DFT results

PBEsol run on SrLaCuO4 (Cmmm, #65) finished: energy of formation = -2.35 eV/atom
HSE06 run on Mg2GeSnO6 (Cc, #9), +1% biaxial strain in the (100) plane finished: calculated smallest direct gap = 3.972 eV
LDA run on WMoS4 (P-6m2, #187), +3% biaxial strain in the (0001) plane finished: energy relative to the unstrained cell = 27.03 meV/atom, mean in-plane stress, positive in tension = 8.323 GPa
MACE-MPA-0 (machine-learned potential) run on CuCo2O4 (R3m, #160), +3% uniaxial strain along [0001] finished: energy relative to the unstrained cell = 4.780 meV/atom, uniaxial stress, positive in tension = 5.238 GPa